Computed values

According to DFT (r2SCAN), P at an interstitial site (Pᵢ) in orthorhombic YF₃ has a QTAIM charge of the P atom with the defect in the +5 charge state of 4.05 e, a QTAIM charge of the P atom with the defect in the +3 charge state of 2.35 e, a QTAIM charge of the P atom with the defect in the +1 charge state of 0.89 e, a QTAIM charge of the P atom with the defect in the 0 charge state of 0.24 e, a QTAIM charge of the P atom with the defect in the -1 charge state of -0.31 e and a QTAIM charge of the P atom with the defect in the -3 charge state of -1.64 e. According to DFT (r2SCAN), a P-for-Si substitution (P_Si) in N2 O1 Si2 (space group Cmc2₁, no. 36) has a QTAIM charge of the P atom with the defect in the -3 charge state of 0.77 e. According to r2SCAN+rVV10, P at an interstitial site (Pᵢ) in rhombohedral Bi₂Te₃ has a QTAIM charge of the P atom with the defect in the +3 charge state of 0.02 e and a QTAIM charge of the P atom with the defect in the -1 charge state of -0.53 e.